DFT results

DFT (PBEsol) predicts that Sn at the Al position in ZrAl2Si (space group I4/mmm) (site fraction 1/18) has a density of states within about 0.4 eV of the Fermi level of 0.378 states/eV per atom.
r2SCAN meta-GGA predicts that Sc4HfTiNb2Ge4 (space group I-42m) has a density of states within about 0.4 eV of the Fermi level of 0.666 states/eV per atom and an energy of mixing from Sc2TiNbGe2 and Sc2HfNbGe2 in the P-4m2 structure of 4.846 meV/atom.
HSE06 hybrid DFT predicts that Co at the Fe position in FePt2Ni (space group P4/mmm) (doped with 25% cobalt) has a density of states within about 0.4 eV of the Fermi level of 0.255 states/eV per atom, a spin polarisation near the Fermi level of -18.50 %, a net spin moment of the cell of 20.7 μB and a largest spin moment on one atom of 3.709 μB.
DFT (PBEsol) gives Mg at the Cr position in L12 CrPt3 (site fraction 1/8) a density of states within about 0.4 eV of the Fermi level of 1.063 states/eV per atom, a spin polarisation near the Fermi level of 57.03 %, a net spin moment of the cell of 17.64 μB and a largest spin moment on one atom of 2.680 μB.
r2SCAN meta-GGA predicts that Ti6AlAs2 (space group P31m) has a density of states within about 0.4 eV of the Fermi level of 0.539 states/eV per atom.
DFT (PBEsol) predicts that Cu substituting for Ti in Heusler TiCo2Al (space group Fm-3m) (12.5% Cu) has a density of states within about 0.4 eV of the Fermi level of 0.676 states/eV per atom, a spin polarisation near the Fermi level of 16.83 %, a net spin moment of the cell of 3.907 μB and a largest spin moment on one atom of 0.323 μB.
TM predicts that CdPbAsSb (space group I2_12_12_1) has a density of states within about 0.4 eV of the Fermi level of 0.180 states/eV per atom.
DFT (PBEsol) predicts that a neutral Sr-on-Co antisite in Sr3CoIrO6 (space group R-3c) (44-atom cell) (remark: doubtful: the run may have ended in a false, metastable or unconverged electronic or spin state) has a density of states within about 0.4 eV of the Fermi level of 0.501 states/eV per atom, a spin polarisation near the Fermi level of -37.28 %, a net spin moment of the cell of 12.54 μB and a largest spin moment on one atom of 2.629 μB.